Calculations on ordered In₀.₅Al₀.₅Zn (P4/mmm, tetragonal) (in the unit cell of InAlSn₂) with DFT-HSE06 yield a computed E_gap of 0.00 eV.
With MACE-MPA-0 (machine-learned potential), we obtain for Nb₄B₂SnO (P6̄m2, hexagonal) (remark: without LO-TO splitting) an ω_max(Γ) of 452 1/cm.
With DFT (LDA), we obtain for Ba4Li3AgSb4 (Imm2) (remark: doubtful: it includes the strain energy of another functional's geometry) a ΔH_f of -0.93 eV atom⁻¹.
Calculations on MgInGa₄S₈ (F4̄3m, cubic) (-2% strain applied along the [111] axis) with DFT-HSE06 yield an atomic volume of 19.9 Å³ per atom.